Simulation summary

[PBEsol] cubic BaSrCrNbO6 [F-43m], ferromagnetic: magnetic moment = 0.3 μB per atom